* a-InGaZnO4 (low density, 4.75 g/cc), Ga atom (bonded to 4 O; 3.86 Å from the defect) at interstitial H (charge -1; as a hydroxyl; nearest metals Ga at 2.4 Å, Ga at 2.5 Å, Zn at 2.5 Å, Zn at 3.2 Å and In at 3.4 Å): LAK on r2SCAN geometries (remark: such values missed their lab check; a learned potential made the glass; metals trap two of the electrons, and in HSE06 such forms are almost never as stable as charge +1; includes a lasting rearrangement of the glass) quadrupole coupling C_Q of ⁷¹Ga 26.9 MHz